formula; space group; system; functional; minimum As–As separation [angstrom]
Bi3Sb3O3AsS5; No. 8; dopants on mutually distant sites; r²SCAN+D3(BJ); 6.867